Calculated properties

[a calculation of effective masses (r²SCAN on HSE06's structure, without spin-orbit coupling)] YTa3O9 (P21/m): splitting between the spin-up and spin-down valence band maxima = 0.00 eV